orthorhombic MgSiN2 (space group Pna21), (100) surface, 10.6 Å film | PET-OMat-S+D3(BJ) (machine-learned potential) | surface formation energy: 2.33 J/m2
MgHf2N3I (space group #123), (110) surface plane, 4.5 Å slab | PET-OMat-S (machine-learned potential) | surface formation energy: 0.40 J/m2
CoFe (space group P21/m), (010) surface, 8.0 Å film | DFT-PBEsol (remark: doubtful: it includes the strain energy of another functional's geometry) | surface formation energy: 2.92 J/m2
nickel sulphide (space group #225), (001) surface plane, 14.0 Å slab | DFT-PBE (remark: doubtful: it includes the strain energy of another functional's geometry) | surface formation energy: -0.04 J/m2
Al4P3As (space group #160), (11-20) surface plane, 7.9 Å slab | PBE+D3(BJ) (remark: doubtful: it includes the strain energy of another functional's geometry) | surface formation energy: 1.06 J/m2
hcp metallic silver, (0001) surface plane, 21.1 Å slab | DFT (LDA) (remark: doubtful: it includes the strain energy of another functional's geometry) | surface formation energy: 1.16 J/m2 [experiment: Ag (Fm-3m): mean surface energy = 1.1 J/m² (at the melting point)]
MnNiSeTe (space group P3m1), (11-20) surface, 7.8 Å film | DFT-PBE (remark: doubtful) | surface formation energy: 0.18 J/m2
Ti2Cu (space group #139), (001) surface plane, 15.9 Å slab | DFT-PBEsol | surface formation energy: 2.77 J/m2